First-principles data

With DFT-r2SCAN, we obtain for Ca8Zn6CdIn (Cmmm) an average distance from Cd to its 8 nearest neighbors of 3.235 Å. With DFT-r2SCAN, we obtain for Mg4Cd2Y3Ag3 (Imm2) an average distance from Cd to its 8 nearest neighbors of 3.045 Å.